{"formula": "Si(111) with a single hydrogen atom chemisorbed on each first-layer silicon atom", "case": "etch step (*Si)SiI3 + H2O(g) → *SiH + SiI3(OH)(g) (H2O breaking the last Si-Si back bond), computational cell spanning 1.15 nm² in the surface plane", "xc": "RPBE//r²SCAN+rVV10", "remark": "not checked against measurements", "energy of adsorption before reaction (negative = favourable) [eV]": 0.04, "ΔE (separated reactants → separated products) [eV]": -1.19, "ΔE (separated reactants → adsorbed products) [eV]": -1.00, "desorption energy of the gas-phase product [eV]": -0.20}